| crystal | system | method | remark | result |
|---|---|---|---|---|
| Ga dangling bond with three N back-bonds plus an added Cl atom near the interface between Si3N4 and the polar faces of Al0.25Ga0.75N | 0.6 Å deep in Al0.25Ga0.75N, measured from interface 1, its cation face (0001) adjoining Si3N4 | HISS | one site in one model; a metastable level in HSE06; a lower structure may be missing; the passivant also bonds to other atoms; the carrier is trapped on other atoms nearby; the same calculation in HSE06 missed its lab check | Fermi level position above the Al0.25Ga0.75N VBM where the stable charge state changes between +1 and 0 1.16 eV |
| interstitial O near the interface of Al2O3 on Al0.25Ga0.75N(0001) | 5.4 Å into the Al0.25Ga0.75N from interface 2, the N face, (000-1), of Al0.25Ga0.75N against Al2O3, bonded to 2 Al + 2 Ga at charge +2, bonded to 2 Al + 1 N at charge 0 | HSE06 | one site in one model; a metastable level; includes a wider rearrangement of the stack; the defect moves or rebonds away from this site; this method missed its lab check | Fermi level position above the Al0.25Ga0.75N VBM where the stable charge state changes between +2 and +1 1.48 eV; Ec − E(+2/+1), Al0.25Ga0.75N 2.24 eV; +2/+1 CTL referenced to the VBM of amorphous Al2O3 2.53 eV; trap depth below the conduction band of amorphous Al2O3, +2/+1 transition 2.91 eV; Fermi level position above the Al0.25Ga0.75N VBM where the stable charge state changes between +1 and 0 1.28 eV; Ec − E(+1/0), Al0.25Ga0.75N 2.44 eV |
| V_O–N complex near the SiO2/polar Al0.25Ga0.75N interface | 1.0 Å inside a-SiO2, from interface 1, the metal face (0001) of Al0.25Ga0.75N against SiO2 | TASK | one site in one model; the same calculation in HSE06 missed its lab check | Fermi level position above the Al0.25Ga0.75N VBM where the stable charge state changes between +2 and +1 0.18 eV; Fermi level position above the Al0.25Ga0.75N VBM where the stable charge state changes between +1 and 0 0.57 eV; Fermi level position above the Al0.25Ga0.75N VBM where the stable charge state changes between 0 and -1 2.27 eV |